Calculated properties

With r2SCAN+rVV10, we obtain for the reaction Si-H* + VCl4 → Si-VCl3* + HCl (ligand exchange on a hydrogen-ended surface) on Si(100)-(2×1), with one H on each dimer atom (1.18 nm² cell) a V-Si bond length of the newly formed bond in the product of 2.45 Å.